Computed values

Task: estimate the HSE06 with spin–orbit coupling result for the Ge/ZnS₀.₁₂₅Se₀.₆₂₅Te₀.₂₅ heterojunction, (110) orientation, at the in-plane lattice constant of Ge.
Answer: valence band offset of Ge with respect to ZnS₀.₁₂₅Se₀.₆₂₅Te₀.₂₅ 1.15 eV, theoretical band gap of Ge 0.716 eV and theoretical band gap of ZnS₀.₁₂₅Se₀.₆₂₅Te₀.₂₅ 1.96 eV

Task: estimate the r²SCAN+rVV10 with HSE06 band edges result for cubic BaS(100)/trirutile MgTa₂O₆(100).
Answer: valence band offset of BaS with respect to MgTa₂O₆ 1.27 eV and conduction band offset of BaS with respect to MgTa₂O₆ -0.107 eV

Q: What does r²SCAN+rVV10 give for the pyrite CoS₂(100)/orthorhombic Na₃AgO₂(001) interface?
A: The shortest distance across the interface is 2.73 Å and the interface dipole Δ is 2.29 eV.

Task: estimate the r²SCAN+rVV10 result for the monazite NdPO₄(010)/cubic Si(111) interface, lattice match 2.
Answer: shortest distance across the interface 1.76 Å

Q: What does r²SCAN+rVV10 give for the rhombohedral PdCoO₂(01-12)/orthorhombic OsAs₂(001) interface?
A: The shortest distance across the interface is 1.98 Å and the interface dipole Δ is 0.135 eV.

Q: What does r²SCAN+rVV10 give for the cubic YMg(100)/ferroelectric orthorhombic ZrO₂(110) interface?
A: The shortest distance across the interface is 2.17 Å and the interface dipole Δ is 0.573 eV.

Q: What does r²SCAN+rVV10 give for the rhombohedral B₁₃C₂(01-12)/cubic ZnS(110) interface (remark: this method failed a lab check: work of separation)?
A: The work of separation is 1.93 J/m2.

Task: estimate the r²SCAN+rVV10 result for the orthorhombic NiGe(011)/orthorhombic AlInN₂(110) [wurtzite (10-10)] interface.
Answer: shortest distance across the interface 1.91 Å and interface dipole Δ 0.936 eV